Calculated properties

DFT-PBEsol predicts that a 2D slab of Al6TeSe3S2 (cell parameters taken from Ga6TeSe3S2) has a calculated lowest direct bandgap of 1.921 eV. rigid-ion Morse (force field) predicts that ordered Ge0.25Si0.75O2 [Cmmm] (under biaxial strain of +3% in the (010) plane) has a strain energy per atom of 30.24 meV per atom and an average in-plane stress (σ_xx + σ_yy)/2 (tensile > 0) of 17.76 GPa.